Simulation summary

With r2SCAN, we obtain for Na2PbInF8 (Pmmm, No. 47) a d_NN(In–F) of 2.18 Å, a d_NN(Pb–F) of 2.29 Å and a d_NN(Na–F) of 2.33 Å.
With r2SCAN+rVV10, we obtain for RbSrDyCl6 (P-31c, No. 163) a d_NN(Dy–Cl) of 2.64 Å, a d_NN(Sr–Cl) of 2.88 Å and a d_NN(Rb–Cl) of 3.24 Å.
Calculations on LaAu2Ga3 (P6/mmm) with r2SCAN yield a reflectance (λ = 450 nm) of 59 %, a reflectance (λ = 550 nm) of 62 %, a reflectance (λ = 633 nm) of 65 % and a reflectance (λ = 650 nm) of 66 %.
With r2SCAN, we obtain for Ce2Ni3Os (R-3m, No. 166) a mean interband ε″ (800–2500 nm) of 58.
With HSE06, we obtain for Sr17Ta10S42 (P1, No. 1) a calculated band gap of 2.68 eV.
Calculations on Ti3Te (Pm-3m, No. 221) with r2SCAN yield an average Bader volume of Ti of 14.1 Å^3 and an average Bader volume of Te of 28.4 Å^3.
Calculations on Pt12Cu3Ga (P4/mmm, No. 123) with r2SCAN yield a plasma frequency of 4.94 eV, a Fermi velocity v_F (rms) of 4.01 ×10⁵ m/s, an electrical resistivity times electron MFP of 9.12 ×10⁻¹⁶ Ω m², a lowest plasma frequency ω_p of 4.74 eV, a ħω_p (max) of 5.04 eV and a ρλ product along the best axis of 8.60 ×10⁻¹⁶ Ω m².
With r2SCAN+rVV10, we obtain for ordered Ba0.5Sr0.5RhSi (P4mm, No. 99) a calculated band gap of 0.00 eV.
With r2SCAN, we obtain for Y3CS2 (C2/m, No. 12) a product of resistivity and electron mean free path along the least favourable axis of 26.7 ×10⁻¹⁶ Ω m².
Calculations on AgAu8Ga2 (C2/m, No. 12) with r2SCAN yield a mean interband ε″ (800–2500 nm) of 66.
With r2SCAN, we obtain for BaBr2·H2O (Pnma, No. 62) a r2SCAN E_g w/o SOC of 5.14 eV.
Calculations on ordered YSb0.2As0.8 (I4/m, No. 87) with r2SCAN+rVV10 yield a bare Drude plasma energy of 1.97 eV, a lowest volume plasmon energy E_p of 16.14 eV, a total solar absorptance of an opaque surface of 62 %, a luminous transmittance T_lum for a 10 nm thin film of 39 %, a width of the hyperbolic region of 0.00 eV and a mean interband ε″ (800–2500 nm) of 6.8.